DFT results

| Compound | System | Theory | Remark | Isotropic ¹¹⁹Sn hyperfine coupling a [MHz] | Axial ¹¹⁹Sn hyperfine coupling b (A∥ = a + 2b) [MHz] |
|---|---|---|---|---|---|
| tetragonal rutile SnO₂ | vacancy–vacancy complex (V_Sn–V_O), charge -1, spin 1/2, about C1 symmetry, nucleus: Sn with 6 O at 1.97 to 2.10 Å, 3.82 Å from the atom with the most spin | HSE06 | the isotropic part lacks core polarization | 10.5 | -0.49 |